Simulation summary

| formula | space group | system | theory | remark | ¹⁰¹Ru isotropic hyperfine constant [MHz] | ¹⁰¹Ru anisotropic hyperfine constant b (A∥ = a + 2b) [MHz] |
|---|---|---|---|---|---|---|
| wurtzite AlN | P63mc | Ru on Al's site, charge 0, spin 1/2, about C1 symmetry, nucleus: Ru with 4 N at 2.01 to 2.10 Å, part of the defect and with the most spin | HSE06 | transition-metal guests' couplings missed their lab check; the orbital term is left out, and may be large | 52.6 | 28.5 |
| gallium monophosphide | - | ruthenium atom occupying a gallium lattice site ($\mathrm{Ru_{Ga}}$), charge -1, spin 1, about C3v symmetry, nucleus: Ru with 4 P at 2.27 to 2.32 Å, part of the defect and with the most spin | PBEsol on HSE06 geometries | transition-metal guests' couplings missed their lab check; the ground state is unsure; the orbital term is left out, and may be large | 15.0 | 14.4 |